Crystal; Method; Remark; E_ads (vs. isolated atom, negative = bound) [eV]
single Mo adatom on one layer of pseudomorphic W on Ru(0001); DFT-PBEsol; "the same calculation in r2SCAN+rVV10 missed its lab check on metal adatoms; the added element's arrangement is assumed"; -6.300
a single Cu adatom on Cu(100) with a quarter monolayer of S; r2SCAN+rVV10; "this method missed its lab check on metal adatoms; the added element's arrangement is assumed"; -3.517